First-principles data

r2SCAN gives TaCoIrAl [F4̄3m] a convex hull distance ΔE_hull of 0.0 meV atom⁻¹, an energy of cohesion of 6.56 eV atom⁻¹, a mass density of 13.31 g/cm3 and a formation energy per atom including spin-orbit coupling of -0.719 eV atom⁻¹. r2SCAN predicts that Ba2CuPuO6 [I4/m] has a spacing between the uppermost valence band and the next one of like spin of 0.23 eV. r2SCAN gives Rb₃In₃RuO₈ [R3̄m] an electron mass m* in the basal (ab) plane of 5.0 mₑ. r2SCAN gives Sc₂Pt [Pnma] an elastic stiffness C11 of 116 GPa, an elastic stiffness C12 of 71.6 GPa, an elastic stiffness C13 of 74.6 GPa, an elastic stiffness C22 of 149 GPa, an elastic stiffness C23 of 87.9 GPa and an elastic stiffness C33 of 153 GPa. r2SCAN predicts that Sc₁₀Si₃As₃ [P6̄2m] has a heat of formation of -1.03 eV atom⁻¹. r²SCAN+rVV10 gives TlZrPS₅ [P1̄] an electron effective mass for density of states calculations of 2.7 mₑ, an effective density of states at the conduction band edge at 300 K of 1.1e+20 cm⁻³, a splitting between the lowest and second-lowest conduction bands of 0.25 eV, an effective mass of holes of 1.9 mₑ, a hole density-of-states effective mass of 3.5 mₑ and an effective DOS Nv (T = 300 K) of 1.6e+20 cm⁻³. r2SCAN predicts that BaIn [I4/mmm] has an average net Bader charge per Ba atom of 1.09 e and an average net Bader charge per In atom of -1.09 e. r2SCAN predicts that MgPt5Au2 [I4/mmm] has a bulk elastic modulus of 203 GPa. HSE06 predicts that AcV₃(BO₃)₄ [R3] has a theoretical minimum direct energy gap of 3.10 eV and a theoretical electronic band gap Eg with SOC included of 2.98 eV. r2SCAN predicts that Y₃Sc [Cmcm] has a mean atomic volume of 31.5 Å³/atom. r²SCAN+U gives CuTiF₆ [P1̄] a convex hull distance ΔE_hull of 0.0 meV atom⁻¹ and a mass density of 3.69 g/cm3. r2SCAN predicts that Ca₃Ni₄Cu₄ [I4̄3m] has a color coordinate L* of 81, a CIELAB a* (+ red, − green) of 2, a CIELAB b* of 2 and a metric chroma C*ab of 2. r2SCAN gives Th₃Ni₂B₂C₃ [I4/mmm] an average net Bader charge per Th atom of 2.04 e, an average net Bader charge per Ni atom of -0.20 e, an average net Bader charge per B atom of 0.38 e and an average net Bader charge per C atom of -2.16 e. r2SCAN gives RhPO₄ [Imma] a band-gap shift per unit pressure of 31.0 meV/GPa, a theoretical ∂Eg/∂(ln V) of -3.85 eV, a theoretical volume deformation potential of the minimum direct band gap of -3.83 eV and an inverse volume compressibility of 124 GPa. r2SCAN predicts that Ca₃Pt₃Si [C2/m] has a heat of formation of -1.00 eV atom⁻¹. r2SCAN predicts that CaAl₂O₄ [P2₁/m] has an Al 3p PDOS per atom integrated over occupied states of 0.7, an aluminum 3p band centre (filled states only, valence band top at zero) of -3.57 eV, an O 2p PDOS per atom integrated over occupied states of 5.2 and an oxygen 2p band centre (filled states only, valence band top at zero) of -2.24 eV. r2SCAN predicts that Sc₃MgHf [P2₁/m] has a heat of formation of 0.04 eV atom⁻¹. r2SCAN gives La₆RuRhIr₂ [R3] an ε2^inter(3 eV) of 16 and an ε2^inter(5 eV) of 7.3. r2SCAN gives CaCuAg [P6̄m2] an ε2^inter(0.5 eV) of 26, an ε2^inter(0.75 eV) of 5.8, an ε2^inter(1 eV) of 3.6, an ε2^inter(1.25 eV) of 23, an ε2^inter(1.5 eV) of 16 and an ε2^inter(2 eV) of 8.8. r²SCAN+rVV10 gives KBiCuBr₆ [C2] an electron effective mass for density of states calculations of 6.0 mₑ, an effective density of states at the conduction band edge at 300 K of 3.7e+20 cm⁻³, a separation between the lowest conduction band and the next one of the same spin of 2.59 eV, an effective mass of holes of 7.5 mₑ, a hole density-of-states effective mass of 9.4 mₑ and an effective DOS Nv (T = 300 K) of 7.2e+20 cm⁻³. r2SCAN gives YPd₉Ag₂ [P4/mmm] a density of states at the Fermi level of 0.87 per eV per atom. r2SCAN predicts that WFe₄Al₃ [P4/mmm] has a density of states at the Fermi level of 0.51 per eV per atom. r²SCAN+U+rVV10 predicts that PbVBr₄ [C2/m] has a mean atomic volume of 30.1 Å³/atom. r²SCAN+rVV10 gives Ag₂MnP₂S₆ [C2/c] an Ag 4d PDOS per atom integrated over occupied states of 9.8, a silver 4d band centre (filled states only, valence band top at zero) of -3.35 eV, a Mn 3d PDOS per atom integrated over occupied states of 5.3, a manganese 3d band centre (filled states only, valence band top at zero) of -2.61 eV, a P 3p PDOS per atom integrated over occupied states of 2.9 and a S 3p PDOS per atom integrated over occupied states of 4.7.